Simulation summary

According to PBEsol, Se₃Sn [P2₁/m] has a V/N of 26.4 Å3/atom.